Computed values

crystal  theory  ideal work of separation [J m-2]  shortest nearest-neighbour distance across the interface [Å]  interface dipole (ID) [eV]
cubic KMgF3(100)/hexagonal MoS2(0001) junction  r2SCAN+rVV10  0.357  2.88  0.295